Calculated properties

reaction Co(PF<sub>3</sub>)* → Co* + PF<sub>3</sub>* on Si-terminated CoSi<sub>2</sub>(111) / rev-vdW-DF2 (remark: the barrier may be too low, as DFT didn't follow the whole path) / Co-P distance in the transition state (breaking bond) 2.84 Å / magnitude of the transition state's imaginary frequency (rigid slab) 67 cm-1 / net Bader charge on the adsorbate in the transition state -0.52 e / zero-point correction to the forward barrier -0.03 eV